First-principles data

| formula | system | functional | remark | QTAIM charge of the In atom [e] | total ligand charge by Bader partitioning [e] | In atom outward displacement [Å] | shortest In–surface bond length [Å] | number of bonds still linking the In atom to the surface |
|---|---|---|---|---|---|---|---|---|
| InF3(01-12) slab | top In atom (originally bonded to 6 F) carrying 3 tfac (the surface has 3 F fewer; tfac = trifluoroacetylacetonate), 1.17 nm^2 surface supercell | r2SCAN+rVV10 | a state may be metastable; crowded by its periodic images | 2.21 | -2.02 | 0.93 | 2.09 | 3 |